Calculated properties

Q: What does LDA give for a Sc_Sb^0 center (site 1 of 3) in Sb3Sc4Se in Pmm2, orthorhombic (32-atom supercell, elemental reference states) (remark: doubtful: it includes the strain energy of another functional's geometry)?
A: The ΔE_f is 3.75 eV.

Task: estimate the HSE06 result for a V_Ta^0 center (next to 4 Ru and 10 Ta) in RuTa2 in Cmcm, orthorhombic (36-atom simulation cell, Ru-rich chemical potentials) (remark: doubtful: it includes the strain energy of another functional's geometry).
Answer: ΔE_f 2.10 eV

Q: What does OFR2 give for a V_Pd^0 center in PdTe4 in P-1, triclinic (30-atom simulation cell, Pd-rich chemical potentials) (remark: doubtful: it includes the strain energy of another functional's geometry)?
A: The ΔE_f is 1.65 eV.

Q: What does PET-OMat-S (machine-learned potential) give for a V_Fe^0 center (next to 6 Co and 6 Fe) in Co2Fe2Pt in R3m, rhombohedral (35-atom supercell, elemental reference states)?
A: The ΔE_f is 1.80 eV.

Q: What does MACE-MPA-0 (machine-learned potential) give for a Hf_Rh^0 center in HfPRh in P31m, trigonal (27-atom supercell, elemental reference states)?
A: The ΔE_f is 1.18 eV.

Task: estimate the r2SCAN+rVV10 result for a Vac_Co^0 center (next to 11 Co and 1 V) in Co8V in I4/mmm, tetragonal (27-atom simulation cell, V-rich chemical potentials) (remark: doubtful).
Answer: ΔE_f 1.86 eV

Q: What does r2SCAN+D3(BJ) give for a V_Br^0 center (site 2 of 2) in Br2ClHK4 in P2/m, monoclinic (32-atom supercell, elemental reference states)?
A: The ΔE_f is 4.75 eV.

Task: estimate the HSE06 result for an Ag_As^0 center in Ag2As2CaSr in P-3m1, trigonal (24-atom supercell, elemental reference states) (remark: doubtful: it includes the strain energy of another functional's geometry).
Answer: ΔE_f 2.80 eV

Task: estimate the r²SCAN result for a neutral Pd-on-Ge antisite in La3PdSn3Ge2 in P31m (27-atom cell, from the pure elements).
Answer: ΔE_f -0.80 eV

Task: estimate the PBEsol result for a V_Sc^0 center in Ni4PdSc in F-43m, cubic (24-atom supercell, elemental reference states).
Answer: ΔE_f 5.33 eV

Q: What does r2SCAN+rVV10 give for a V_Al^0 center (next to 8 Co, 3 Ni and 1 Rh) in Al3Co6Ni2Rh in Fmmm, orthorhombic (36-atom supercell, elemental reference states) (remark: doubtful: it includes the strain energy of another functional's geometry)?
A: The ΔE_f is 2.70 eV.

Task: estimate the r²SCAN result for an Au_i^0 center in rock salt indium(III) arsenide in Fm-3m, cubic (32-atom simulation cell, As-rich chemical potentials).
Answer: ΔE_f 0.15 eV

Task: estimate the PBEsol result for a neutral Si-on-C antisite in Sc3SiC in Pm-3m (35-atom cell, from the pure elements).
Answer: ΔE_f 3.94 eV

Q: What does MACE-MPA-0 (machine-learned potential) give for a V_O^0 center (next to 3 Mg and 1 Sn) in Mg3O8Sn2Zn in Imm2, orthorhombic (28-atom supercell, elemental reference states)?
A: The ΔE_f is 5.17 eV.

Q: What does r²SCAN give for a V_Pt^0 center (next to 2 Cu and 10 Pt) in CuPt8 in I4/mmm, tetragonal (27-atom simulation cell, Pt-rich chemical potentials)?
A: The ΔE_f is 1.01 eV.

Q: What does HSE06 give for a neutral Sb-on-Rh antisite in VRhSb in F-43m (24-atom cell, from the pure elements) (remark: doubtful: it includes the strain energy of another functional's geometry)?
A: The ΔE_f is 2.21 eV.

Q: What does PBEsol give for a neutral O vacancy in Cs5CuO2Te in P4/mmm (36-atom cell, from the pure elements)?
A: The ΔE_f is 4.37 eV.

Task: estimate the r²SCAN result for a Pb_Te^0 center (site 3 of 4) in Pb5S2SnTe4 in Pm, monoclinic (24-atom supercell, elemental reference states).
Answer: ΔE_f 2.48 eV

Task: estimate the rev-vdW-DF2 result for a H_i^0 center in BrCdSbSr in R-3m, rhombohedral (32-atom supercell, elemental reference states).
Answer: ΔE_f 1.17 eV

Q: What does optB86b-vdW give for a Zr_i^0 center in GaNSc2Zr in P4/mmm, tetragonal (30-atom supercell, elemental reference states) (remark: doubtful: it includes the strain energy of another functional's geometry)?
A: The ΔE_f is 3.83 eV.

Q: What does r²SCAN give for a S_Hg^0 center (site 1 of 3) in HgS2Zn in Pm, monoclinic (24-atom supercell, elemental reference states)?
A: The ΔE_f is 1.51 eV.

Task: estimate the PBEsol result for a neutral Ni-on-Co antisite (next to 7 Co, 1 Mo, 1 Ni and 3 Ta) in Ta2MoCo8Ni in P3m1 (36-atom cell, from the pure elements).
Answer: ΔE_f -0.09 eV

Task: estimate the PBEsol result for a V_O^0 center (next to 3 Ga and 1 In) in CuGa4InO8 in F-43m, cubic (28-atom supercell, elemental reference states).
Answer: ΔE_f 3.82 eV

Task: estimate the HSE06 result for a V_Au^0 center in Au3Bi2KRb2 in R-3m, rhombohedral (32-atom supercell, elemental reference states) (remark: doubtful: it includes the strain energy of another functional's geometry).
Answer: ΔE_f 1.00 eV